{"formula": "Ir₃Sn₄ intermetallic", "sg": "Pnma, no. 62", "case": "(100) surface plane", "xc": "DFT-PBEsol", "surface energy γ [J/m2]": 1.0}
{"formula": "(001)-oriented Cs₂GeO₂ surface", "sg": "P1̄, no. 2", "xc": "r2SCAN+rVV10", "surface energy γ [J/m2]": 0.3}
{"formula": "copper zinc gallium sulfide CuZnGaS₃", "sg": "I4̄2d, no. 122", "case": "(105) surface plane", "xc": "DFT-r2SCAN", "surface energy γ [J/m2]": 0.6}
{"formula": "CoIn₃ intermetallic", "sg": "P4₂/mnm, no. 136", "case": "(111) surface plane, treated as non-magnetic", "xc": "RPBE", "surface energy γ [J/m2]": 0.6}
{"formula": "(023)-oriented Sc₄PS₂ surface", "sg": "Cmcm, no. 63", "xc": "r2SCAN+rVV10", "surface energy γ [J/m2]": 1.1}
{"formula": "aluminum tin oxide Al₂Sn₂O₇", "sg": "C2/c, no. 15", "case": "(021) surface plane", "xc": "DFT-r2SCAN", "surface energy γ [J/m2]": 1.3}
{"formula": "iron cobalt boride FeCoB", "sg": "Fmmm, no. 69", "case": "(021) surface plane", "xc": "DFT-r2SCAN", "surface energy γ [J/m2]": 2.8}
{"formula": "Fe4Pt5", "sg": "I4/mmm", "case": "(411) surface", "xc": "DFT-r2SCAN", "surface energy γ [J/m2]": 2.0}
{"formula": "(101̄2)-oriented Ti₂CSb surface", "sg": "P6₃/mmc, no. 194", "xc": "DFT-r2SCAN", "surface energy γ [J/m2]": 1.4}
{"formula": "(001)-oriented CaAg₁₆Mg₇Ge₈O₃₂ surface", "sg": "I4̄, no. 82", "xc": "DFT-r2SCAN", "surface energy γ [J/m2]": 1.1}
{"formula": "Ta4GeB", "sg": "P4/nbm", "case": "(001) surface", "xc": "DFT-r2SCAN", "surface energy γ [J/m2]": 2.4}
{"formula": "Zn15PbGe16As8P24", "sg": "P1", "case": "(010) surface", "xc": "DFT-r2SCAN", "remark": "may be polar", "surface energy γ [J/m2]": 0.8}
{"formula": "bonaccordite (Ni₂FeO₂(BO₃))", "case": "(201) surface plane", "xc": "r2SCAN+U", "surface energy γ [J/m2]": 1.2}
{"formula": "(21̄1̄6)-oriented LuMg₂SbO₆ surface", "sg": "R3, no. 146", "xc": "DFT-r2SCAN", "surface energy γ [J/m2]": 1.7}
{"formula": "(111̄)-oriented Ag₈Hg₄FeGe₃O₁₆ surface", "sg": "C2, no. 5", "xc": "DFT-r2SCAN", "surface energy γ [J/m2]": 0.5}
{"formula": "yttrium aluminum carbide YAlC", "sg": "Cmcm, no. 63", "case": "(011) surface plane", "xc": "DFT-r2SCAN", "surface energy γ [J/m2]": 1.4}